DFT results

a calculation of effective masses (r2SCAN on HSE06's structure, without spin-orbit coupling) gives tetragonal KLaTiO₄ (#129) (remark: or more) an electron mass in the heaviest direction of 50 mₑ. a calculation of effective masses (r2SCAN on HSE06+D3's structure, without spin-orbit coupling) gives rhombohedral LuI₃ (#148) (remark: or more) an electron mass in the heaviest direction of 50 mₑ. r2SCAN+rVV10 gives MnPSe3 (R-3) (remark: or more) an electron mass in the heaviest direction of 50 mₑ. r2SCAN+rVV10 predicts that trigonal GaPBr (#164) (remark: or more) has an electron mass in the heaviest direction of 50 mₑ. r2SCAN+D4 gives Bi2Cd2S3I4 (P-3m1) (remark: or more) an electron mass in the heaviest direction of 50 mₑ and a hole mass in the heaviest direction of 50 mₑ. r2SCAN+D4 gives hexagonal HfNbHS₄ (#194) (remark: or more) an electron mass in the heaviest direction of 50 mₑ and a hole mass in the heaviest direction of 50 mₑ. r2SCAN predicts that orthorhombic FeGeSe₂ (#31) (remark: or more) has an electron mass in the heaviest direction of 50 mₑ and a hole mass in the heaviest direction of 50 mₑ. r2SCAN+rVV10 predicts that rhombohedral Mg₂P₂Se₆ (#148) (remark: or more) has an electron mass in the heaviest direction of 50 mₑ and a hole mass in the heaviest direction of 50 mₑ. a calculation of effective masses (r2SCAN on HSE06's structure, without spin-orbit coupling) predicts that tetragonal Ba₄SnS₅ (#139) (remark: or more) has an electron mass in the heaviest direction of 50 mₑ and a hole mass in the heaviest direction of 50 mₑ. r2SCAN+rVV10 predicts that tetragonal CsAuIBr₂ (#139) (remark: or more) has an electron mass in the heaviest direction of 50 mₑ.